(100) silicon with a 2×1 dimer reconstruction and every dimer atom singly H-terminated, etch step (*Si)2(*SiH)SiH + I(g) → (*Si)2(*SiH)Si• + HI(g) (I• taking H), 1.18 nm² cell | r²SCAN+rVV10 | change in outward dipole moment per cell after the reaction step and removal of any gaseous product, relative to the surface before the step: -0.01 e Å